First-principles data

compound; case; functional; remark; result
reaction Hf(CH3O)(MeCp)2(CH3)* → Hf(CH3O)(MeCp)2* + CH3* on Hf/N-terminated HfN(100); -; harmonic transition-state theory on optB88-vdW//rev-vdW-DF2; "the same calculation in rev-vdW-DF2 missed its lab check on barriers; DFT didn't follow the whole path"; "log10(k1/s⁻¹), forward step, T = 200 °C 3.5; log10(k1/s⁻¹), forward step, T = 300 °C 5.0; log10(k1/s⁻¹), forward step, T = 400 °C 6.0; base-10 logarithm of the per-site reverse rate constant in s⁻¹ at 300 °C and unit coverages 3.4; base-10 logarithm of the reactive sticking coefficient at 300 °C 0.0"
reaction Ru(C6H6)* → Ru(cyclo[CCHCHCHCHCH])* + H* on Ru/Si-terminated CsCl-type RuSi(110) precovered with 14.4 Si per nm²; 0.97 nm² cell; harmonic transition-state theory on rev-vdW-DF2; "this method missed its lab check on clean surfaces' barriers; the surface itself rearranges; the barrier may be too low, as DFT didn't follow the whole path"; "log10(k1/s⁻¹), forward step, T = 200 °C -4.3; log10(k1/s⁻¹), forward step, T = 300 °C -1.2; log10(k1/s⁻¹), forward step, T = 400 °C 1.0; base-10 logarithm of the per-site reverse rate constant in s⁻¹ at 300 °C and unit coverages 1.3"
MoP(PF₃)₄_ads → MoP(PF₃)₃_ads + PF₃_ads on Mo₂N(001) (β phase, Mo/N surface termination); -; harmonic transition-state theory on r2SCAN+rVV10//rev-vdW-DF2; "the same calculation in rev-vdW-DF2 missed its lab check on barriers; a pose with a barely broken bond is lower; the barrier may be too low, as DFT didn't follow the whole path; an earlier saddle may be higher"; "log10(k1/s⁻¹), forward step, T = 200 °C 10.6; log10(k1/s⁻¹), forward step, T = 300 °C 11.0; log10(k1/s⁻¹), forward step, T = 400 °C 11.3"
the reaction SiHCH3* → CH3* + SiH* on Co/Si-terminated CoSi2(110); -; harmonic transition-state theory on optB88-vdW//rev-vdW-DF2; the same calculation in rev-vdW-DF2 missed its lab check on barriers; "log10(k1/s⁻¹), forward step, T = 200 °C 2.8; log10(k1/s⁻¹), forward step, T = 300 °C 4.5; log10(k1/s⁻¹), forward step, T = 400 °C 5.7; base-10 logarithm of the per-site reverse rate constant in s⁻¹ at 300 °C and unit coverages 4.5"
the reaction Ti(CH3)2Cp2* → Ti(CH3)2(Cp)* + (Cp)* on Si-terminated C54-TiSi2(111) precovered with 2.8 (Cp) per nm²; 1.82 nm² cell; harmonic transition-state theory on rev-vdW-DF2; "this method missed its lab check on clean surfaces' barriers; may be too fast, as any rise to the separated fragments isn't counted"; "log10(k1/s⁻¹), forward step, T = 200 °C -10.6; log10(k1/s⁻¹), forward step, T = 300 °C -6.6; log10(k1/s⁻¹), forward step, T = 400 °C -3.8; log10 of the probability of reaction per impinging gas molecule at 300 °C, provided the layer does not block it -17.7"
reaction Mo((CH₃)₃CN)2(N(CH₃)₂)2* → Mo((CH₃)₃CN)2(N(CH₃)₂)* + N(CH₃)₂* on Mo(110) precovered with 14.3 Zn per nm²; 1.75 nm² cell; harmonic transition-state theory on RPBE//rev-vdW-DF2; "DFT didn't follow the whole path; may be too fast, as any rise to the separated fragments isn't counted; the reactant is unbound in this method, so this means little"; "log10(k1/s⁻¹), forward step, T = 200 °C 8.0; log10(k1/s⁻¹), forward step, T = 300 °C 9.0; log10(k1/s⁻¹), forward step, T = 400 °C 9.7"
*SiHF → *SiF + *H over Ir(100); -; harmonic transition-state theory on RPBE//rev-vdW-DF2; the saddle is mainly another motion than the bond's breaking; "log10(k1/s⁻¹), forward step, T = 200 °C 12.3; log10(k1/s⁻¹), forward step, T = 300 °C 12.3; log10(k1/s⁻¹), forward step, T = 400 °C 12.3; base-10 logarithm of the per-site reverse rate constant in s⁻¹ at 300 °C and unit coverages -1.4"
*CH₃CH₂CH₃ → *CH₃CHCH₃ + *H over W(110); -; harmonic transition-state theory on optB88-vdW//rev-vdW-DF2; the same calculation in rev-vdW-DF2 missed its lab check on barriers; "log10(k1/s⁻¹), forward step, T = 200 °C 6.3; log10(k1/s⁻¹), forward step, T = 300 °C 7.3; log10(k1/s⁻¹), forward step, T = 400 °C 8.1; base-10 logarithm of the per-site reverse rate constant in s⁻¹ at 300 °C and unit coverages 4.9; base-10 logarithm of the reactive sticking coefficient at 300 °C -4.2"
reaction Ni(tmeda)Cl* → NiCl* + tmeda* on Al-terminated Ni2Al3(10-11); tmeda: tetramethylethylenediamine; harmonic transition-state theory on optB88-vdW//rev-vdW-DF2; "the same calculation in rev-vdW-DF2 missed its lab check on barriers; the saddle is mainly another motion than the bond's breaking"; "log10(k1/s⁻¹), forward step, T = 200 °C 7.1; log10(k1/s⁻¹), forward step, T = 300 °C 8.2; log10(k1/s⁻¹), forward step, T = 400 °C 8.9; base-10 logarithm of the per-site reverse rate constant in s⁻¹ at 300 °C and unit coverages 10.0"
the reaction SiF2I2* → SiFI2* + F* on Si-terminated HfSi(210) (axes b < c < a); -; harmonic transition-state theory on r2SCAN+rVV10//rev-vdW-DF2; "the same calculation in rev-vdW-DF2 missed its lab check on barriers; an adsorbate has partly split; it probably has a faster way to split"; "log10(k1/s⁻¹), forward step, T = 200 °C 2.6; log10(k1/s⁻¹), forward step, T = 300 °C 4.4; log10(k1/s⁻¹), forward step, T = 400 °C 5.7"
reaction Rh(CH2CHCH2)3* + O* → Rh(CH2CHCH2)2* + CH2CHCH2O* on Rh(111) precovered with 5.7 CO per nm²; 1.57 nm² cell; harmonic transition-state theory on r2SCAN+rVV10//rev-vdW-DF2; "the same calculation in rev-vdW-DF2 missed its lab check on clean surfaces' barriers; an adsorbed state may be short-lived; the barrier may be too low, as DFT didn't follow the whole path; DFT didn't follow the whole path; the slab's lower magnetic state isn't used"; "log10 of the site-normalized forward rate constant in s⁻¹ at unit coverages, 200 °C -4.4; log10 of the site-normalized forward rate constant in s⁻¹ at unit coverages, 300 °C -1.3; log10 of the site-normalized forward rate constant in s⁻¹ at unit coverages, 400 °C 0.9"
elementary step Ru(CH₂CHCHCH₂)(CO)₃* → Ru(CO)₃* + CH₂CHCHCH₂* on Ru(0001) at an H precoverage of 10.1 nm⁻²; 1.59 nm² cell; harmonic transition-state theory on rev-vdW-DF2; "this method missed its lab check on clean surfaces' barriers; a ligand is bound by another atom than usual; the barrier may be too high, as the path starts above the reactants' lowest state; the search may have missed a lower arrangement of the layer; no saddle was found on the path; may be too fast, as any rise to the separated fragments isn't counted"; "log10(k1/s⁻¹), forward step, T = 200 °C 5.2; log10(k1/s⁻¹), forward step, T = 300 °C 6.9; log10(k1/s⁻¹), forward step, T = 400 °C 8.1"
the reaction cyclo[CH2CH2CH2CH2CH2CH2CH2CH2]* → cyclo[CH2CH2CH2CH2CH2CH2CH2CH]* + H* on Al/Cu-terminated η2-CuAl(001) (axes b < c < a); -; harmonic transition-state theory on RPBE//rev-vdW-DF2; the reactant is unbound in this method, so this means little; "log10(k1/s⁻¹), forward step, T = 200 °C -3.3; log10(k1/s⁻¹), forward step, T = 300 °C -0.6; log10(k1/s⁻¹), forward step, T = 400 °C 1.3"
surface reaction Si₃H₈* + F* → SiH₃SiH₂SiH₂* + HF* on an Mo/Si-terminated tetragonal MoSi₂(110) slab; -; harmonic transition-state theory on rev-vdW-DF2; "this method missed its lab check on barriers; an adsorbate has partly split"; "log10 of the site-normalized forward rate constant in s⁻¹ at unit coverages, 200 °C 0.8; log10 of the site-normalized forward rate constant in s⁻¹ at unit coverages, 300 °C 3.0; log10 of the site-normalized forward rate constant in s⁻¹ at unit coverages, 400 °C 4.5"
reaction Ru(acac)3* → Ru(CH3C(O)CHC(CH2)O)(acac)2* + H* on Al/Ru-terminated RuAl(110); acac: acetylacetonate; harmonic transition-state theory on rev-vdW-DF2; "this method missed its lab check on barriers; the barrier may be far too high, as the path may not begin at the reactant's lowest pose"; "log10(k1/s⁻¹), forward step, T = 200 °C 10.2; log10(k1/s⁻¹), forward step, T = 300 °C 10.5; log10(k1/s⁻¹), forward step, T = 400 °C 10.8; base-10 logarithm of the per-site reverse rate constant in s⁻¹ at 300 °C and unit coverages 5.6; base-10 logarithm of the reactive sticking coefficient at 300 °C 0.0"
the reaction AlClI3* → AlI3* + Cl* on Al/Cu-terminated θ-CuAl2(101); -; harmonic transition-state theory on r2SCAN+rVV10//rev-vdW-DF2; "the same calculation in rev-vdW-DF2 missed its lab check on barriers; the path may rise further; only an estimate, as no saddle converged; further bonds break past the saddle"; "log10(k1/s⁻¹), forward step, T = 200 °C 10.8; log10(k1/s⁻¹), forward step, T = 300 °C 11.1; log10(k1/s⁻¹), forward step, T = 400 °C 11.3; base-10 logarithm of the per-site reverse rate constant in s⁻¹ at 300 °C and unit coverages 2.7"